{"formula": "w-AlN", "case": "Mg substitutional on Al complexed with a S substitutional on N, charge +1, spin 1/2, about Cs symmetry, nucleus: S with 3 Al at 2.19 to 2.22 Å and 1 Mg at 2.35 Å, part of the defect, 3.16 Å from the atom with the most spin", "xc": "PBEsol on HSE06 geometries", "site spin magnetisation (Voronoi-cell integration) [electrons]": 0.059}
{"formula": "monoclinic HfO2", "case": "Ca substitutional on Hf complexed with a S substitutional on O, charge -1, spin 1/2, on the O site with 3 Hf at a mean 2.08 Å, about C1 symmetry, nucleus: Hf with 7 O at 2.05 to 2.25 Å and 1 S at 2.75 Å, 2.75 Å from the atom with the most spin", "xc": "PBEsol on HSE06 geometries", "remark": "this charge is never the stable one", "site spin magnetisation (Voronoi-cell integration) [electrons]": -0.004}
{"formula": "reaction SiH3N(CH3)2* → N(CH3)2* + SiH3* on Si-terminated NbSi2(10-12) precovered with 3.9 N(CH3)2 per nm²", "case": "slab area 1.53 × 10⁻¹⁴ cm² per cell", "xc": "RPBE//rev-vdW-DF2", "remark": "an adsorbed state may be short-lived; the layer rearranges into a higher form than its reference, and a lower one may exist; the barrier may be far too high, as the top wasn't joined to the reactant; a lower path, on which other bonds change too, may exist; no saddle, as the path falls straight to the products; the reactant is unbound in this method, so this means little", "forward barrier on the proposed reaction coordinate, measured from the adsorbed reactant [eV]": 2.33}
{"formula": "Ta", "sg": "Im-3m, cubic", "case": "substitutional Os on the Ta site at the 1/2⟨111⟩ 71° mixed dislocation, Burgers vector b = 1/2⟨111⟩, ξ = ⟨111⟩, glide on (110), linear defect density of 1 per 8.5 Å", "xc": "PBEsol", "remark": "the same calculation in r2SCAN missed its lab check", "E_b to the dislocation, positive if attractive [eV]": 0.15}
{"formula": "NH2NH adsorbed on Ru(10-15) precovered with 1.2 dmpd per nm²", "case": "1.69 nm² cell, dmpd: 2,4-dimethylpentadienyl", "xc": "rev-vdW-DF2", "net atoms-in-molecules (AIM) charge of the adsorbate [e]": -0.33, "adsorbate-induced work function change [eV]": -0.29, "top harmonic vibrational frequency of the adsorbed species [cm^-1]": 3338}
{"formula": "aqueous conversion of [Cd(C2H8N2)2(H2O)2]²⁺ (distorted octahedral, singlet, ligand bound by 4 amine N) to [Cd(C2H8N2)2(H2O)]²⁺ (trigonal bipyramidal, singlet, ligand bound by 4 amine N)", "case": "balanced by liquid water; ligand, in any protonation state: ethylenediamine", "xc": "LC-ωPBE-D3(BJ)/SMD//B3LYP-D4 with no outer waters", "remark": "not checked against measurements", "standard free energy change ΔG° at 25 °C [kJ/mol]": -3.1}
{"formula": "one F atom on free-standing graphene with a divacancy rebuilt as three pentagons and three heptagons", "xc": "HSE06-D3(BJ) on r2SCAN+rVV10 geometries", "remark": "barely checked against measurements", "BE at the most stable site (vs. gas-phase atom, positive if bound) [eV]": 2.91, "deepest-site energy referenced to half the gas-phase F2 energy, negative if favorable [eV]": -2.15, "deepest-site energy referenced to an adatom on the defect-free sheet [eV]": -1.67}
{"formula": "2H-MoSe2 (P63/mmc) with Cl on 2.08% of the Se sites (6.7×10²⁰ cm⁻³)", "case": "bulk layered crystal, periodic array of neutral dopants, at the undoped r2SCAN+rVV10 lattice, site symmetry 3m, no spin-orbit coupling", "xc": "r2SCAN on r2SCAN+rVV10 geometries", "remark": "not checked against measurements; another form is close in energy, and other methods may prefer it; one dopant per cell can't show mixed charge states", "number of free electrons donated by each dopant atom": 1}
{"formula": "4H-SiC", "case": "vanadium substitutional on Si complexed with a vacant C site, hh configuration (C at an h site, Si at an h site), magnetic moment 1 μB in charge state 0 and 0 μB in charge state -1", "xc": "r²SCAN", "remark": "the spin is unsure; such barriers missed their lab check, and real ones can be far lower", "E_b,n (classical, CC diagram, q = 0 before capture) [eV]": 0.33, "non-radiative electron-capture barrier by Marcus theory, starting from charge state 0 [eV]": 0.37, "non-radiative hole-capture barrier by Marcus theory, starting from charge state -1 [eV]": 0.32}
{"formula": "Si0.5Ge0.5(100)-(2×1), with one Cl on each dimer atom", "case": "etch step Cl(g) → Cl (on its neighbour Si), with none of the surface's bonds parted (the first reaction of Cl• near the Ge-Si back bond of (*Si)2(*SiCl)GeCl), near the site: one Si atom starts bonded to Si at 2.35, Ge at 2.38, Ge at 2.40, Ge at 2.40 Å, 1.22 nm² cell", "xc": "RPBE//r2SCAN+rVV10", "remark": "r2SCAN+rVV10 missed its lab check on barriers; another bond may react more easily; its electronic state is in doubt; one random arrangement of the alloy; semilocal DFT tends to lower or remove radicals' barriers; the etchant has already bound at the start; the saddle may be that of another motion", "forward activation energy, relative to the initial state (IS) [eV]": -0.01}
{"formula": "β-Si3N4", "sg": "P63/m, hexagonal", "case": "Hf substitutional on Si complexed with a Hf substitutional on Si, charge 0, atom: N with 1 Si at 1.67 Å and 2 Hf at 1.98 Å, 2.0 Å from the defect", "xc": "HSE06 ΔSCF on r2SCAN geometries", "remark": "such values missed their lab check", "nitrogen 1s core-electron binding energy minus its value at the same site in the defect-free lattice [eV]": -1.22, "N 1s core-level shift with respect to the site-averaged pristine bulk value [eV]": -1.11}
{"formula": "amorphous InGaZnO4 (cooled at 3 K/ps)", "case": "O atom (bonded to 2 In and 1 Zn; 2.71 Å from the defect) at an O vacancy holding one H (charge -1; as H on metal; the missing O was bonded to 2 Ga and 2 Zn; nearest metals Ga at 1.6 Å, Zn at 1.7 Å, Zn at 2.0 Å, Ga at 2.5 Å and Zn at 3.4 Å)", "xc": "r²SCAN", "remark": "not checked against measurements; a learned potential made the glass; it may ionize in a larger cell; metals trap two of the electrons, and in HSE06 such forms are almost never as stable as charge +1; without the cell's charged background, about 0.2 eV higher per unit of positive charge; with the core hole its sign may differ", "initial-state O 1s core-level binding energy shift relative to the O average in the defect-free film [eV]": -0.74, "O 1s BE shift (initial state only, same atom, defective minus pristine) [eV]": -0.31}
{"formula": "Pd atom occupying an Ti site in amorphous Ru50Ti50", "case": "sample mean, one value per site", "xc": "RPBE on r2SCAN geometries", "remark": "the same calculation in r2SCAN missed its lab check; a learned potential made the glass; only 1 site gave a value; sites were chosen for an easy hop of the host's atom", "E_a(vacancy hop) − E_a(Ti self-hop), from barrier difference minus vacancy binding [eV]": -0.11}
{"formula": "a 4-atom Sn cluster on monolayer 1T-PtSe2", "case": "unreacted with the surface", "xc": "r2SCAN+rVV10", "remark": "this method missed its lab check; the program warned about an electronic state", "E(heaped or upright) − E(flat-lying) [eV]": 0.42}
{"formula": "polar orthorhombic (Pca21) HfO2 with Cr on 12.5% of the cation sites and compensating vacancies on 3.12% of the O sites", "case": "unstressed, one Hf28Cr4O62 SQS, uniform polarization inversion, SA-type oxygen displacement across the cation planes, Pbcm structure on the path", "xc": "r2SCAN+rVV10", "remark": "this method missed its lab check; includes an atom's hop to another site; real films switch at far lower fields", "intrinsic E_c from the steepest slope of the path (forward) [MV/cm]": 23.0, "E_c (intrinsic, max. path slope, backward) [MV/cm]": 24.1}
{"formula": "amorphous gallium-zinc oxide (2:1 Ga:Zn)", "case": "Ga atom (bonded to 5 O; to 4 O without the defect; 3.93 Å from the defect) at an O vacancy holding one H (charge +1; as H on metal; the missing O was bonded to 2 Ga and 2 Zn; nearest metals Ga at 2.2 Å, Zn at 2.4 Å, Ga at 2.4 Å, Zn at 2.6 Å and Ga at 3.5 Å)", "xc": "LAK on r2SCAN geometries", "remark": "such values missed their lab check; a learned potential made the glass; the sign means little, as η is near 1", "⁷¹Ga C_Q [MHz]": 14.6}
{"formula": "Ga vacancy near the pseudomorphic Al0.25Ga0.75N/GaN(0001) interface", "case": "6.2 Å deep in GaN from interface 1, the Ga-polar (0001) face of GaN in contact with Al0.25Ga0.75N, 4-fold N coordinated", "xc": "HSE06", "remark": "one site in one model; a broken-symmetry spin state", "total spin magnetization in charge state +1 [μB]": 0.00, "closest N–N distance across the vacancy at charge +1 [Å]": 3.59, "Hirshfeld spin moment of the N atom carrying the most spin, charge state +1 [μB]": 0.76}
{"formula": "Cl-terminated rutile TiO2(110) with terminal and bridging chlorine coverages of 2.6 and 2.6 nm⁻², respectively", "case": "etch step *TiCl2 + *O + HF(g) + HF(g) → *TiCl2-F + *O-H + HF(g), where F is shared with Ti (HF splitting its H-F bond over TiCl2 and O, with a second HF as the proton's relay), initial bonds (Å) of one Ti at the site: O 1.83, O 1.84, O 1.96, O 2.01, Cl 2.47, Cl 2.50, cell area (nm²): 1.15", "xc": "r2SCAN+rVV10", "remark": "includes the strain of a crowded layer; sensitive to the slab's thickness; the saddle covers only a later part of the step", "ZPE correction to the activation energy from the adsorbed state [eV]": 0.04, "zero-point vibrational energy correction to the TS energy, with separated reactants as the zero of energy [eV]": 0.15}
{"formula": "amorphous In-Zn oxide (In:Zn = 1:5)", "case": "Zn atom (neighbours O at 1.89 and 1.89 Å; H at 1.60 Å; nearest metal Zn at 2.81 Å; 1.6 Å from the defect) at an O vacancy holding two H (charge 0; as two H on metals; the missing O was bonded to 2 In and 2 Zn; nearest metals Zn at 1.9 Å, In at 2.2 Å, In at 2.5 Å, Zn at 2.7 Å and Zn at 3.6 Å)", "xc": "LAK ΔSCF on r2SCAN geometries", "remark": "not checked against measurements; a learned potential made the glass", "Zn 2p binding energy relative to the average for zinc in the defect-free film [eV]": 0.96}
{"formula": "wurtzite GaN", "sg": "P63mc", "case": "B on Ga's site next to interstitial Be, charge +2, Cs symmetry, local vibrational mode: the 13th highest of 13, mostly of atoms other than the defect's B and Be, in a phonon gap", "xc": "r²SCAN", "squared amplitude of the normalised mass-weighted eigenvector on one N atom at a distance of 1.80 Å from the defect Be": 0.03, "squared amplitude of the normalized mass-weighted eigenvector on a Ga atom 2.45 Å from the defect Be": 0.03, "squared amplitude of the normalized mass-weighted eigenvector on a Ga atom 2.29 Å from the defect Be": 0.03}
{"formula": "fluorite CaF2", "case": "O substitutional on F, total spin moment of 1 μB in the 0 charge state and 0 μB in the -1 charge state", "xc": "r²SCAN", "remark": "the carrier changes its orbital on the way; such barriers missed their lab check, and real ones can be far lower", "E_b,n (classical, CC diagram, q = 0 before capture) [eV]": 1.12, "non-radiative electron-capture barrier by Marcus theory, starting from charge state 0 [eV]": 1.22, "non-radiative hole-capture barrier by Marcus theory, starting from charge state -1 [eV]": 0.18}
{"formula": "amorphous In-Ga-Zn oxide (In:Ga:Zn = 3:2:1)", "case": "O atom (bonded to 3 In and 1 Zn at 2.04 to 2.30 Å), defect-free, quenched sample 3", "xc": "HSE06 on r2SCAN geometries", "remark": "such values missed their lab check; a learned potential made the glass", "C_Q (e²qQ/h) of ¹⁷O [MHz]": -2.45}
{"formula": "beta-Ga2O3", "sg": "C2/m", "case": "Li on Ga's site next to S on O's site, charge +2, at a 6-fold site of Ga and a 4-fold site of O, C1 but nearly Cs symmetry, local vibrational mode: the highest of 2", "xc": "RPBE at r2SCAN's lattice", "remark": "its lab check passed, but had no case like this", "harmonic wavenumber ν̃ [cm^-1]": 855}
{"formula": "Si-doped InGaZnO4 (R3m, 4% of Ga sites, 4.9×10²⁰ cm⁻³)", "case": "Ga/Zn layer-ordered crystal, periodic neutral dopants, pristine r2SCAN cell, no SOC", "xc": "LAK on r2SCAN geometries", "remark": "not checked against measurements", "band velocity at the Fermi surface normalized to the undoped band's (corrected for the dopant array's band folding)": 1, "spectral weight of the band crossing E_F after unfolding [%]": 99, "Si band character at E_F [%]": 0.4, "band weight on replaced host atom (undoped, at FS) [%]": 0.7}
{"formula": "the transition state of the gas-phase protolysis WH2(O)F2 + H2 → WH3(O)F + HF", "case": "singlet path", "xc": "ωB97X-V", "interatomic distance R(H-F) of the incipient bond [Å]": 1.17, "MBO(H···F) for the bond being formed": 0.42}
{"formula": "single Al adatom on monolayer MoTe2", "xc": "transition-state theory on rev-vdW-DF2 with r2SCAN+rVV10's prefactor", "remark": "the same calculation in r2SCAN+rVV10 missed its lab check on barriers; the program warned about an electronic state", "single-path hopping rate in the most favourable direction at 25 °C [s⁻¹]": 7.1e+09, "single-path hopping rate in the most favourable direction at 100 °C [s⁻¹]": 2.7e+10, "single-path hopping rate in the most favourable direction at 250 °C [s⁻¹]": 1.2e+11}
{"formula": "layer of F adatoms on Rh(111)", "case": "5.3 fluorine atoms per square nanometer", "xc": "RPBE on rescaled rev-vdW-DF2 geometries", "remark": "the same calculation in rev-vdW-DF2 missed its lab check on pure metals", "reaction energy per F atom for HF(g) → F* + ½ H2(g), negative if exothermic [eV]": 0.38}
{"formula": "a-In–Ga–Zn–O with cation ratio In:Ga:Zn = 1:4:1", "case": "O atom (neighbours Ga at 1.86 Å (which has 4 O), Ga at 1.90 Å (4 O), Ga at 2.03 Å (5 O); 2.52 Å from the defect) at an O vacancy (charge +2; the missing O was bonded to 1 In and 2 Ga; nearest metals Ga at 2.6 Å, In at 2.6 Å, Ga at 2.8 Å, Ga at 3.0 Å and Ga at 3.2 Å), convolved with a 1 eV broadening function, energies calibrated on the observed peak of ZnO", "xc": "r2SCAN with half a core hole", "remark": "not checked against measurements; a learned potential made the glass", "maximum cross-section σ_max of the 1st of 2 O K-edge absorption peaks [Mb]": 1.19, "σ_abs at O K-edge peak 2 of 2 [Mb]": 1.02}
{"formula": "amorphous indium-gallium oxide (3:1 In:Ga)", "case": "In atom (bonded to 6 O; 3.42 Å from the defect) at an O vacancy holding two H (charge 0; as two H on metals; the missing O was bonded to 3 In and 1 Ga; nearest metals Ga at 2.1 Å, In at 2.2 Å, In at 2.2 Å, In at 2.3 Å and In at 3.6 Å)", "xc": "r²SCAN", "remark": "such values missed their lab check, which had only other elements; a learned potential made the glass", "indium-115 quadrupolar coupling C_Q [MHz]": 259, "η (EFG)": 0.15}
{"formula": "HfZrO4", "sg": "Pc, monoclinic", "case": "Au substitutional on Hf, total magnetic moment 1 μB for q = -4 and 0 μB for q = -5, metastable configuration at q = -4", "xc": "r²SCAN", "remark": "one charge is never the lowest (negative U); it has rearranged away from the named sites; an unsure charge correction; the host also self-traps holes; such barriers missed their lab check, and real ones can be far lower", "height of the crossing point above the initial-state minimum in the configuration coordinate diagram, hole capture at q = -5 [eV]": 1.15, "non-radiative hole-capture barrier by Marcus theory, starting from charge state -5 [eV]": 0.77}
{"formula": "reactant complex for abstraction by H from Sb(N(CH3)2)3 in the gas phase, yielding Sb(CH3NCH2)(N(CH3)2)2 and H2", "case": "doublet spin state", "xc": "PBE0-D3(BJ)//ωB97X-D3(BJ)", "remark": "not checked against measurements", "enthalpy at 298 K with respect to the infinitely separated reactants [kJ/mol]": -45.7}
{"formula": "gas-phase ligand exchange Ir(EtCp)(cod) + AlCl3 → Ir(cod)Cl + Al(EtCp)Cl2", "case": "cod: 1,5-cyclooctadiene", "xc": "PW6B95-D3(BJ) on a saddle from the learned potential OrbMol-v2", "remark": "not checked against measurements; DFT didn't confirm this saddle", "electronic energy of the transition state for step 1 of 2 on the singlet pathway relative to the separated reactants [kJ/mol]": 6.9}